r2SCAN meta-GGA gives brittle cleavage parallel to the (310) crystallographic plane of Si (Fd-3m) (faces terminated by complementary parts of a single atomic layer) a longitudinal elastic constant normal to the plane of 179 GPa.